First-principles data

We ran r²SCAN on Ti5Ru6Al (space group Immm) and found that its density of states within about 0.4 eV of the Fermi energy is 0.308 states/eV per atom.
When an In dopant on a Ga site (In_Ga) (4-fold site) in Ca2Ag4ZnGa3 (space group C222) (1 out of 9) is calculated with GGA-PBEsol, the density of states within about 0.4 eV of the Fermi energy is 0.464 states/eV per atom.
When SrZnSi (space group P63/mmc) is calculated with HSE (remark: doubtful: the average over energy may be far from the value at the Fermi level itself, and can even change the other way), the density of states within about 0.4 eV of the Fermi energy is 0.159 states/eV per atom.
We ran LDA on a neutral Mg vacancy (V_Mg) in Mg2CoAl3 (space group P6_3/mmc) (calculated in a cell of 36 atoms) and found that its density of states within about 0.4 eV of the Fermi energy is 0.532 states/eV per atom.